Calculated properties

* WMoO6 in C2/m: SCAN energy relative to the Cmm2 phase (form 1) 63.64 meV/atom